At the HSE06 level, monoclinic AlIn2P2Sb [Cm] shows a calculated band gap E_g of 1.1 eV. At the LDA level, tetragonal Al4CuAg [P4/mmm] shows a calculated band gap E_g of 0.0 eV. At the HISS level, Mn2N [P63/mmc] (at 4 GPa) shows a calculated band gap E_g of 0.0 eV. According to HSE06, orthorhombic AlZn2AgSe2S2 [Fmm2] has a calculated band gap E_g of 2.6 eV.